According to PW91, the (100) surface of orthorhombic Ga₂AlNP₂ [No. 44] (slab thickness = 7.2 Å) has an electron affinity (EA) of 4.48 eV.